Zn$_2$SiO$_4$ in the amorphous state, reaction Si-O + HF → Si-F + H-O of one molecule with one Si-O bond, at one 1.63 Å bond picked as typical, with the attacked Si bonded to 4 O, and the leaving O to 1 Si and 2 Zn at angles of 122° and 129° to the bond, at the transition state / r²SCAN+rVV10 (remark: a learned potential made the glass; other bonds change too; a higher saddle may lie on the way) / r(Si_attacked–O_leaving) 1.90 Å / Si···F separation of the attacked centre and the guest molecule's F 1.69 Å / interatomic distance between the reacting molecule's F and the migrating H 1.78 Å / distance between the leaving O and the transferred H 0.98 Å
La$_2$Si$_2$O$_7$ in the amorphous state, reaction Si-O + H2O → Si-OH + H-O of one molecule with one Si-O bond, at one 1.61 Å bond picked for a low transition state, with the attacked Si bonded to 4 O, and the leaving O to 1 Si and 2 La at angles of 115° and 144° to the bond, with the molecule beside it, before it reacts / r²SCAN+rVV10 (remark: a learned potential made the glass; other bonds change too) / r(Si_attacked–O_leaving) 1.60 Å / Si···O separation of the attacked centre and the guest molecule's O 3.01 Å / interatomic distance between the reacting molecule's O and the migrating H 1.02 Å / distance between the leaving O and the transferred H 1.55 Å
bond-switch-generated a-SiO$_2$ of normal density, reaction Si-O + NH3 → Si-NH2 + H-O of one molecule with one Si-O bond, post-reaction structure for one scissile bond (1.63 Å, chosen for a low TS), attacked Si center bound to 4 O, leaving-group O to 2 Si at 133° to the scissile bond / r²SCAN+rVV10 (remark: the glass is a bond-switching model) / r(Si_attacked–O_leaving) 3.40 Å / Si···N separation of the attacked centre and the guest molecule's N 1.68 Å / interatomic distance between the reacting molecule's N and the migrating H 2.51 Å / distance between the leaving O and the transferred H 0.97 Å
CaMgSi$_2$O$_6$ in the amorphous state, reaction Si-O + H2O → Si-OH + H-O of one molecule with one Si-O bond, at one 1.91 Å bond picked for a low product, with the attacked Si bonded to 5 O, and the leaving O to 2 Si and 1 Mg at angles of 93° and 138° to the bond, in the product / r²SCAN+rVV10 (remark: a learned potential made the glass; other bonds change too) / r(Si_attacked–O_leaving) 2.99 Å / Si···O separation of the attacked centre and the guest molecule's O 1.77 Å / interatomic distance between the reacting molecule's O and the migrating H 3.66 Å / distance between the leaving O and the transferred H 1.11 Å
a-SiOₓ (x = 1.75, Si$_{40}$O$_{70}$ model), reaction Si-O + NH3 → Si-NH2 + H-O of one molecule with one Si-O bond, at one 1.63 Å bond picked for a low product, with the attacked Si bonded to 4 O, and the leaving O to 2 Si at an angle of 139° to the bond, with the molecule beside it, before it reacts / r²SCAN+rVV10 (remark: the glass is a bond-switching model) / r(Si_attacked–O_leaving) 1.63 Å / Si···N separation of the attacked centre and the guest molecule's N 4.43 Å / interatomic distance between the reacting molecule's N and the migrating H 1.02 Å / distance between the leaving O and the transferred H 3.12 Å
Si$_2$N$_2$O in the amorphous state, reaction Si-O + HF → Si-F + H-O of one molecule with one Si-O bond, pre-reaction complex at one representative 1.61 Å Si–O bond, attacked Si coordinated by 3 O and 1 N, leaving O by 2 Si, Si–O–Si angle 122° / r²SCAN+rVV10 (remark: a learned potential made the glass) / r(Si_attacked–O_leaving) 1.61 Å / Si···F separation of the attacked centre and the guest molecule's F 3.00 Å / interatomic distance between the reacting molecule's F and the migrating H 0.98 Å / distance between the leaving O and the transferred H 4.22 Å
a-SiOCN containing 11 at.% H (Si$_{40}$O$_{40}$N$_{18}$C$_{10}$H$_{14}$ cell), reaction Si-O + H2O → Si-OH + H-O of one molecule with one Si-O bond, at one 1.66 Å bond picked as typical, with the attacked Si bonded to 2 O, 1 N and 1 C, and the leaving O to 2 Si at an angle of 120° to the bond, with the molecule beside it, before it reacts / r²SCAN+rVV10 (remark: the glass is a bond-switching model) / r(Si_attacked–O_leaving) 1.66 Å / Si···O separation of the attacked centre and the guest molecule's O 4.16 Å / interatomic distance between the reacting molecule's O and the migrating H 0.97 Å / distance between the leaving O and the transferred H 4.04 Å
Si$_{27}$C$_{18}$O$_{45}$H$_{54}$ model of porous organosilicate glass (SiCOH) with two methyls for every three silicon atoms, reaction Si-O + H2 → Si-H + H-O of one molecule with one Si-O bond, at one 1.64 Å bond picked for a low transition state and for a low product, with the attacked Si bonded to 3 O and 1 C, and the leaving O to 2 Si at an angle of 128° to the bond, in the product / r²SCAN+rVV10 (remark: the glass is a bond-switching model) / r(Si_attacked–O_leaving) 3.16 Å / d(Si–H) between the attacked atom and the attacking atom from the molecule 1.48 Å / distance of the transferred hydrogen from the incoming molecule's attacking hydrogen 3.00 Å / distance between the leaving O and the transferred H 0.97 Å
organosilicate glass (SiCOH) with one methyl group to three Si (modelled as Si30C10O55H30), reaction Si-O + HCl → Si-Cl + H-O of one molecule with one Si-O bond, at one 1.62 Å bond picked for a low transition state, with the attacked Si bonded to 4 O, and the leaving O to 2 Si at an angle of 122° to the bond, in the product / r²SCAN+rVV10 (remark: the glass is a bond-switching model) / r(Si_attacked–O_leaving) 2.46 Å / Si···Cl separation of the attacked centre and the guest molecule's Cl 2.06 Å / interatomic distance between the reacting molecule's Cl and the migrating H 2.43 Å / distance between the leaving O and the transferred H 0.96 Å
OSG (SiCOH) with a Si-CH$_2$-Si to Si-O-Si ratio of 1:3 (Si$_{32}$C$_{16}$O$_{48}$H$_{32}$ cell), reaction Si-O + H2 → Si-H + H-O of one molecule with one Si-O bond, at one 1.62 Å bond picked for a low product, with the attacked Si bonded to 4 O, and the leaving O to 2 Si at an angle of 162° to the bond, in the product / r²SCAN+rVV10 (remark: the glass is a bond-switching model) / r(Si_attacked–O_leaving) 2.91 Å / d(Si–H) between the attacked atom and the attacking atom from the molecule 1.46 Å / distance of the transferred hydrogen from the incoming molecule's attacking hydrogen 3.11 Å / distance between the leaving O and the transferred H 0.97 Å
amorphous SiO$_2$ (OH/Si = 1/6, modeled as Si$_{36}$O$_{75}$H$_6$), reaction Si-OH + NH3 → Si-NH2 + H2O of one molecule with one Si-OH bond, at one 1.62 Å bond picked for a low product, with the attacked Si bonded to 4 O, and the leaving O to 1 H and 1 Si at an angle of 114° to the bond, with the molecule beside it, before it reacts / r²SCAN+rVV10 (remark: the glass is a bond-switching model; other bonds change too) / r(Si_attacked–O_leaving) 1.62 Å / Si···N separation of the attacked centre and the guest molecule's N 3.81 Å / interatomic distance between the reacting molecule's N and the migrating H 1.02 Å / distance between the leaving O and the transferred H 2.29 Å
fluorine-doped silicate glass (SiOF) with 7 at% F (Si$_{36}$F$_8$O$_{68}$ supercell), reaction Si-O + H2O → Si-OH + H-O of one molecule with one Si-O bond, reactant geometry with the molecule by one typical bond, r(Si–O) = 1.62 Å, θ(Si–O–Si) = 135°, CN(attacked Si) = 4 O, CN(leaving O) = 2 Si / r²SCAN+rVV10 (remark: the glass is a bond-switching model) / r(Si_attacked–O_leaving) 1.62 Å / Si···O separation of the attacked centre and the guest molecule's O 3.71 Å / interatomic distance between the reacting molecule's O and the migrating H 0.97 Å / distance between the leaving O and the transferred H 3.68 Å
amorphous Hf2Si2O5N2, reaction Si-O + H2O → Si-OH + H-O of one molecule with one Si-O bond, at one 1.62 Å bond picked for a low transition state and for a low product, with the attacked Si bonded to 3 O and 1 N, and the leaving O to 2 Si at an angle of 132° to the bond, in the product / r²SCAN+rVV10 (remark: a learned potential made the glass; other bonds change too) / r(Si_attacked–O_leaving) 2.98 Å / Si···O separation of the attacked centre and the guest molecule's O 1.69 Å / interatomic distance between the reacting molecule's O and the migrating H 2.96 Å / distance between the leaving O and the transferred H 0.98 Å
Si$_4$O$_5$N$_2$ in the amorphous state, reaction Si-O + H2O → Si-OH + H-O of one molecule with one Si-O bond, selected typical bond: 1.62 Å, target Si coordination: 3 O and 1 N, leaving O coordination: 2 Si, bond angle at that O: 124°, reported for the reaction's final state / r²SCAN+rVV10 (remark: a learned potential made the glass; the attacked bond doesn't fully break) / r(Si_attacked–O_leaving) 1.97 Å / Si···O separation of the attacked centre and the guest molecule's O 1.67 Å / interatomic distance between the reacting molecule's O and the migrating H 3.24 Å / distance between the leaving O and the transferred H 0.98 Å
a-SiOₓ (x = 1.5, Si$_{44}$O$_{66}$ model), reaction Si-O + H2O → Si-OH + H-O of one molecule with one Si-O bond, reactant geometry with the molecule by one typical bond, r(Si–O) = 1.64 Å, θ(Si–O–Si) = 124°, CN(attacked Si) = 4 O, CN(leaving O) = 2 Si / r²SCAN+rVV10 (remark: the glass is a bond-switching model) / r(Si_attacked–O_leaving) 1.64 Å / Si···O separation of the attacked centre and the guest molecule's O 4.45 Å / interatomic distance between the reacting molecule's O and the migrating H 0.97 Å / distance between the leaving O and the transferred H 5.40 Å
organosilicate glass (SiCOH) with one methyl group to each Si (modelled as Si22C22O33H66), reaction Si-O + HCl → Si-Cl + H-O of one molecule with one Si-O bond, at one 1.65 Å bond picked for a low product, with the attacked Si bonded to 3 O and 1 C, and the leaving O to 2 Si at an angle of 128° to the bond, in the product / r²SCAN+rVV10 (remark: the glass is a bond-switching model) / r(Si_attacked–O_leaving) 3.81 Å / Si···Cl separation of the attacked centre and the guest molecule's Cl 2.08 Å / interatomic distance between the reacting molecule's Cl and the migrating H 2.46 Å / distance between the leaving O and the transferred H 0.97 Å